Simulation summary

When La<sub>4</sub>InAl<sub>3</sub>N<sub>8</sub> [P3<sub>1</sub>21] is calculated with HSE06 hybrid DFT, the formation energy per atom is -1.2 eV/atom. We ran r2SCAN meta-GGA on MgAl<sub>3</sub>SiP<sub>5</sub> [P1] and found that its formation energy per atom is -0.6 eV/atom. When SrCa3Sn4O12 [Pm] is calculated with r2SCAN meta-GGA, the formation energy per atom is -2.5 eV/atom. We ran r2SCAN meta-GGA on AgBiS<sub>2</sub> [P3<sub>1</sub>21] and found that its formation energy per atom is -0.3 eV/atom. Experiment gives AgBiS2 (phase not stated) a formation enthalpy of -118.6 kJ/mol (298 K, EMF). We ran r2SCAN meta-GGA on Sm<sub>3</sub>O<sub>3</sub>(AsO<sub>4</sub>) [P2<sub>1</sub>/c] and found that its formation energy per atom is -3.1 eV/atom. When Ga<sub>3</sub>AlN<sub>4</sub> [Cm] is calculated with HSE06 hybrid DFT, the formation energy per atom is -0.8 eV/atom. We ran r2SCAN meta-GGA on K<sub>3</sub>Y<sub>2</sub>ScS<sub>6</sub> [C2] and found that its formation energy per atom is -2.1 eV/atom. When MgBeTe<sub>2</sub> [I-42d] is calculated with r²SCAN+rVV10, the formation energy per atom is -0.7 eV/atom. We ran r2SCAN meta-GGA on La3Mg2N4 [R-3m] and found that its formation energy per atom is -1.2 eV/atom. When MgBeSiC2 [P3m1] is calculated with r2SCAN meta-GGA, the formation energy per atom is -0.1 eV/atom. When ThTc2H6 [Pnma] is calculated with HSE06 hybrid DFT, the formation energy per atom is -0.3 eV/atom. We ran r2SCAN meta-GGA on ZrAlGe<sub>2</sub> [P4/mmm] and found that its formation energy per atom is -0.3 eV/atom. When Mg4SnW2O12 [R-3] is calculated with r2SCAN meta-GGA, the formation energy per atom is -2.6 eV/atom. When Sc<sub>3</sub>SeS<sub>3</sub> [I4<sub>1</sub>32] is calculated with r2SCAN meta-GGA, the formation energy per atom is -2.1 eV/atom. We ran HSE06 hybrid DFT on CsCuGeTe<sub>3</sub> [P4cc] and found that its formation energy per atom is -0.5 eV/atom. We ran r2SCAN meta-GGA on CaCoH3 [Pm-3m] and found that its formation energy per atom is -0.5 eV/atom. When MgNiP<sub>2</sub>O<sub>7</sub> [C2] is calculated with r²SCAN+U, the formation energy per atom is -2.5 eV/atom. We ran r2SCAN meta-GGA on Ag<sub>2</sub>MgSiO<sub>4</sub> [I-4] and found that its formation energy per atom is -1.9 eV/atom. When HfSi<sub>2</sub>O<sub>6</sub> [C2] is calculated with r2SCAN meta-GGA, the formation energy per atom is -3.2 eV/atom. We ran r2SCAN meta-GGA on CoRuP [P4/nmm] and found that its formation energy per atom is -0.4 eV/atom. When K8LiTe [P4/nmm] is calculated with r2SCAN meta-GGA, the formation energy per atom is -0.4 eV/atom. We ran r2SCAN meta-GGA on Mg<sub>3</sub>Si<sub>2</sub> [R-3c] and found that its formation energy per atom is -0.1 eV/atom. When Li<sub>2</sub>TaNbRh<sub>2</sub>In<sub>2</sub> [P-4m2] is calculated with HSEsol, the formation energy per atom is -0.5 eV/atom. We ran r2SCAN meta-GGA on ZnBe31O32 [I-4m2] and found that its formation energy per atom is -2.9 eV/atom.